DFT results

crystal	space group	system	functional	cubic forces at classical thermal displacements percent of harmonic	four phonon percent of heat carrying phonons scattering	tunnelling percent of conductivity
GaV2O5	C2/c	at 300 K	r2SCAN+U	16	17	20
tetragonal Ni3P	-	at 600 K	r2SCAN meta-GGA	28	12	29
Cd2TeS	I-42d	at 300 K	r2SCAN+rVV10	24	26	3
BiMg2ScO6	R3	at 300 K	r2SCAN meta-GGA	15	3	3
Nd3BeCrS7	P63	at 600 K	r2SCAN meta-GGA	25	7	19
2H-MoSe2	P63/mmc	at 600 K	r2SCAN+rVV10	17	4	0.00
CaGeWO6	P-31c	at 600 K	r2SCAN meta-GGA	20	10	22
ScSbSe3	P21/m	at 300 K	r2SCAN+rVV10	19	4	3
β-SnB4O7	-	at 300 K	r2SCAN meta-GGA	10	7	7
Ba2ZrTiO6	Fm-3m	at 600 K	r2SCAN meta-GGA	19	20	27
TaSbO5	C2/c	at 300 K	r2SCAN meta-GGA	12	19	16
Mn2CrTaO6	R3	at 300 K	r2SCAN+U	15	8	6
WMoO4	Cmmm	at 600 K	r2SCAN+U	19	7	2
SrLaON	Pmma	at 600 K	r2SCAN meta-GGA	22	12	6
MgMn2O4	Imma	at 300 K	r2SCAN+U	15	3	2
Sr3SbN	P63/mmc	at 600 K	r2SCAN+rVV10	21	22	12